First-principles data

| Crystal | Symmetry | System | Method | Remark | Result |
|---|---|---|---|---|---|
| Hf3Se4TaTe4 | Cm | - | LDA | - | density of states within about 0.4 eV of the Fermi energy 0.365 states/eV per atom |
| (110)-oriented OsSbTa surface | F-43m | slab thickness = 10.9 Å | r²SCAN+SOC | - | calculated bandgap 0.00 eV |
| (100)-oriented AsLi2S4Tl surface | I-42m | slab thickness = 9.9 Å | HSE06 | - | electron affinity (EA) 3.77 eV |
| (100)-oriented SSiY2 surface | I41/amd | slab thickness = 11.2 Å | r²SCAN | - | density of states within about 0.2 eV of the Fermi energy 0.179 states/eV per atom |
| (101)-oriented CaIr2Zn4 surface | I4/mmm | slab thickness = 8.2 Å | HSE06 | - | density of states within about 0.2 eV of the Fermi energy 0.366 states/eV per atom |
| (11-20)-oriented Au3CuNi2Sn6 surface | P-31m | slab thickness = 10.7 Å | HSE12 | doubtful: it includes the strain energy of another functional's geometry | surface formation energy 0.92 J/m^2 |
| K3O9PbTa2 | P-3m1 | Ba_K center (site 1 of 2), substituted fraction x = 1/6 | r²SCAN-L | - | density of states within about 0.4 eV of the Fermi energy 0.386 states/eV per atom |
| AsP3 | Pm | 2D sheet, number of layers: 2 | HSE06+D3(BJ) | - | calculated direct gap Eg,dir 1.865 eV |
| K3NO3 | I4cm | S_O center (6-fold site), substituted fraction x = 1/12 | HSE06 | doubtful: it includes the strain energy of another functional's geometry | substitution energy E_sub 0.21 eV |
| Sc3Pd2Al3Ga | P-6 | - | r²SCAN | - | density of states within about 0.4 eV of the Fermi energy 0.547 states/eV per atom |
| ordered CaIn0.5Ga0.5N | P4mm | neutral V_Ga center, simulation box of 24 atoms | LDA | - | density of states within about 0.4 eV of the Fermi energy 0.309 states/eV per atom |
| (010)-oriented AsIn3NSb surface | Cm | slab thickness = 4.1 Å | r²SCAN | - | surface formation energy 0.39 J/m^2 |